Computed values

[transition-state theory on optB88-vdW//r2SCAN+rVV10] clean TiN(100) surface, tetrakis(dimethylamido)molybdenum adsorbed on a full inhibitor layer of bis(dimethylamino)dimethylsilane (bound by SiMe2(NMe2)2 → SiC4H12N* + C2H6N*; 1.1 per nm²), less one molecule per cell,, surface cell area 1.78 nm², p = 10 Pa (remark: not checked against measurements; with estimated vibrations): log10(equilibrium coverage) of the molecularly adsorbed species at 250 °C, as a fraction of sites and with reactions neglected = 0.0
[transition-state theory on HSE06-D3(BJ)//r2SCAN+rVV10] a-SiO2 with an OH site density of 4.1 sites/nm², MoOCl4 adsorbed on a full inhibitor layer of bis(dimethylamino)dimethylsilane (bound by SiMe2(NMe2)2 + H* → SiC4H12N* + C2H7N; 2.1 per nm²), less one molecule per cell,, surface cell area 1.45 nm², p = 10 Pa (remark: not checked against measurements; its electronic state is in doubt; one patch of a glass that a learned potential made; the adsorbed precursor is ionized, so this holds only at about one per cell; the reference layer relaxed to a lower form; the slab has a lower form; with estimated vibrations): log10(equilibrium coverage) of the molecularly adsorbed species at 400 °C, as a fraction of sites and with reactions neglected = -7.2
[transition-state theory on rev-vdW-DF2//r2SCAN+rVV10] clean ruthenium (0001) surface, (1-ethyl-1,4-cyclohexadiene)(ethylbenzene)ruthenium adsorbed on a full inhibitor layer of (dimethylamino)trimethylsilane (bound by SiMe3(NMe2) → SiC5H14N* + ½ H2; 1.9 per nm²), surface cell area 1.57 nm², p = 10 Pa (remark: not checked against measurements; with estimated vibrations): log10(equilibrium coverage) of the molecularly adsorbed species at 250 °C, as a fraction of sites and with reactions neglected = -14.2
[transition-state theory on r2SCAN+rVV10] clean tungsten (110) surface, tricarbonyl(cycloheptatriene)molybdenum adsorbed on a full inhibitor layer of (dimethylamino)trimethylsilane (bound by SiMe3(NMe2) → SiC5H14N* + ½ H2; 2.0 per nm²), less one molecule per cell,, surface cell area 1.48 nm², p = 10 Pa (remark: not checked against measurements; the adsorbed molecule has taken so much charge that it has all but reacted; with estimated vibrations): log10(equilibrium coverage) of the molecularly adsorbed species at 250 °C, as a fraction of sites and with reactions neglected = 0.0
[transition-state theory on rev-vdW-DF2//r2SCAN+rVV10] a-Si3N4 slab terminated by NH2 (4.3 nm⁻²) and NH (4.3 nm⁻²), methoxo(methyl)bis(methylcyclopentadienyl)hafnium adsorbed on a full inhibitor layer of butanal (bound by butanal → C4H8O*; 0.9 per nm²), surface cell area 1.16 nm², p = 10 Pa (remark: not checked against measurements; one patch of a glass that a learned potential made; the slab has a lower form; with estimated vibrations): log10(equilibrium coverage) of the molecularly adsorbed species at 250 °C, as a fraction of sites and with reactions neglected = -6.3
[transition-state theory on ωB97M-V//r2SCAN+rVV10] a-HfO2 with an OH site density of 6.7 sites/nm², trichloro(cyclopentadienyl)hafnium adsorbed on a full inhibitor layer of bis(dimethylamino)dimethylsilane (bound by SiMe2(NMe2)2 + H* → SiC4H12N* + C2H7N; 1.7 per nm²), surface cell area 1.19 nm², p = 10 Pa (remark: not checked against measurements; one patch of a glass that a learned potential made; with estimated vibrations): log10(equilibrium coverage) of the molecularly adsorbed species at 250 °C, as a fraction of sites and with reactions neglected = -8.5
[transition-state theory on r2SCAN+rVV10] Ge(100) (2×1) reconstructed surface with every dimer atom capped by one H, GeH4 adsorbed, surface cell area 1.28 nm², p = 10 Pa (remark: not checked against measurements): log10(equilibrium coverage) of the molecularly adsorbed species at 250 °C, as a fraction of sites and with reactions neglected = -8.6
[transition-state theory on rev-vdW-DF2//r2SCAN+rVV10] amorphous Al2O3 with 7.2 OH per nm², benzenethiol adsorbed, 1.11 nm² cell, gas at 10 Pa (remark: not checked against measurements; one patch of a glass that a learned potential made; the slab has a lower form): log10(equilibrium coverage) of the molecularly adsorbed species at 250 °C, as a fraction of sites and with reactions neglected = -4.9
[transition-state theory on r2SCAN+rVV10] clean copper (111) surface, H2 adsorbed on a full inhibitor layer of 2,2,6,6-tetramethyl-3,5-heptanedione (enol) (bound by Hthd → C11H19O2* + ½ H2; 1.3 per nm²), surface cell area 1.48 nm², p = 10 Pa (remark: this method missed its lab check on layers' densities and losses): log10(equilibrium coverage) of the molecularly adsorbed species at 250 °C, as a fraction of sites and with reactions neglected = -8.7
[transition-state theory on rev-vdW-DF2//r2SCAN+rVV10] hydroxylated monoclinic ZrO2(-111) with 4.5 bridging OH nm⁻², tetrakis(dimethylamido)hafnium adsorbed on a full inhibitor layer of bis(dimethylamino)dimethylsilane (bound by SiMe2(NMe2)2 + H* → SiC4H12N* + C2H7N; 2.3 per nm²), surface cell area 1.33 nm², p = 10 Pa (remark: not checked against measurements; the reference layer relaxed to a lower form; with estimated vibrations): log10(equilibrium coverage) of the molecularly adsorbed species at 250 °C, as a fraction of sites and with reactions neglected = -11.5